DFT results

When the (100) surface of CdHg2Te3 (I-4m2) (9.2 Å film) is calculated with r²SCAN+D4+SOC (remark: doubtful: it includes the strain energy of another functional's geometry), the surface energy σ is 0.26 J/m2. We ran PBEsol+SOC on a (110) slab of CsCl-type CdDy (5.3 Å film) and found that its surface energy σ is 0.95 J/m2. When a (010) slab of monoclinic W₃Ta₄ (Cm) (4.8 Å film) is calculated with r²SCAN, the surface energy σ is 3.49 J/m2. When a (10-10) slab of hexagonal SrTe (P6₃/mmc) (15.9 Å film) is calculated with HISS+SOC (remark: doubtful: it includes the strain energy of another functional's geometry), the surface energy σ is 0.48 J/m2. When a (010) slab of orthorhombic ZnCa₃ (Pnma) (14.9 Å film) is calculated with PBEsol, the surface energy σ is 0.57 J/m2. We ran PBEsol on the (010) surface of Cs2PdAuO4 (Amm2) (13.0 Å film) and found that its surface energy σ is 0.16 J/m2. When a (010) slab of monoclinic Hg₂CdS₃ (Cc) (18.6 Å film) is calculated with r²SCAN, the surface energy σ is 0.34 J/m2. We ran EAM (force field) on a (110) slab of tetragonal Pd₃Pt₅ (P4/mmm) (3.9 Å film) and found that its surface energy σ is 2.19 J/m2.